Computed values

Crystal	Space group	Case	experiment	Functional	Result
In₂SbSe	I4₁/amd	-	-	r²SCAN	volumetric mass density 6.75 g/cm^3; decomposition energy (negative if stable) 104 meV/atom; cohesive energy per atom 2.83 eV/atom; density of states at the Fermi level 0.27 per eV per atom
MgPd7Si2	I4/mmm	-	-	r²SCAN	volumetric mass density 8.99 g/cm^3; decomposition energy (negative if stable) 14 meV/atom; cohesive energy per atom 4.61 eV/atom; density of states at the Fermi level 0.24 per eV per atom
Mn₂Ga₂Se₅ (manganese gallium selenide)	P3̄m1	-	-	r²SCAN+rVV10	volumetric mass density 5.20 g/cm^3; decomposition energy (negative if stable) 20 meV/atom; cohesive energy per atom 3.73 eV/atom
ordered BiTe₀.₅S₂.₅	Cmcm	-	-	r²SCAN+rVV10	volumetric mass density 4.80 g/cm^3; decomposition energy (negative if stable) 121 meV/atom; cohesive energy per atom 3.01 eV/atom
TiGeTe4	P2/m	-	-	r²SCAN+rVV10	volumetric mass density 6.16 g/cm^3; decomposition energy (negative if stable) 80 meV/atom; cohesive energy per atom 3.53 eV/atom; density of states at the Fermi level 0.50 per eV per atom
Ag₁₆Be₈Sn₈Te₃₂Cl	Cm	spin polarization neglected	-	r²SCAN+rVV10	volumetric mass density 5.90 g/cm^3; cohesive energy per atom 3.11 eV/atom; density of states at the Fermi level 0.191 per eV per atom
Ni15Ti4O24	Cm	-	-	r²SCAN	volumetric mass density 5.63 g/cm^3; decomposition energy (negative if stable) 90 meV/atom; cohesive energy per atom 5.33 eV/atom
Cu₄Zn₃Ga₂ intermetallic	P4/mmm	-	-	r²SCAN	volumetric mass density 8.12 g/cm^3; decomposition energy (negative if stable) 24 meV/atom; cohesive energy per atom 2.95 eV/atom; density of states at the Fermi level 0.23 per eV per atom
Ni₃B (nickel boride)	Pnma	-	density = 8.17 g/cm³ (298 K)	GGA-PBEsol	volumetric mass density 8.53 g/cm^3; decomposition energy (negative if stable) -22 meV/atom; density of states at the Fermi level 0.68 per eV per atom
YTaB₄ (yttrium tantalum boride)	Pbam	-	-	r²SCAN	volumetric mass density 7.92 g/cm^3; decomposition energy (negative if stable) 97 meV/atom; cohesive energy per atom 6.83 eV/atom; density of states at the Fermi level 0.13 per eV per atom
La7In3	Cmmm	-	-	r²SCAN+rVV10	volumetric mass density 6.87 g/cm^3; decomposition energy (negative if stable) 40 meV/atom; cohesive energy per atom 4.17 eV/atom; density of states at the Fermi level 1.13 per eV per atom
YSbO₄	P2₁/c	spin polarization neglected	-	r²SCAN	volumetric mass density 6.09 g/cm^3; cohesive energy per atom 5.63 eV/atom
Ca₁₆CoSi₇O₃₂	P1	-	-	r²SCAN0	volumetric mass density 3.42 g/cm^3; decomposition energy (negative if stable) 22 meV/atom
Ni₇Ru intermetallic	Fm3̄m	-	-	r²SCAN	volumetric mass density 9.56 g/cm^3; decomposition energy (negative if stable) 65 meV/atom; cohesive energy per atom 4.77 eV/atom; density of states at the Fermi level 0.87 per eV per atom
RbPtSn2	Cmcm	-	-	r²SCAN+rVV10	volumetric mass density 7.57 g/cm^3; decomposition energy (negative if stable) 33 meV/atom; cohesive energy per atom 3.94 eV/atom; density of states at the Fermi level 0.39 per eV per atom
Sc₂RuTl intermetallic	P4/mmm	-	-	r²SCAN	volumetric mass density 8.34 g/cm^3; decomposition energy (negative if stable) -24 meV/atom; cohesive energy per atom 4.66 eV/atom; density of states at the Fermi level 0.33 per eV per atom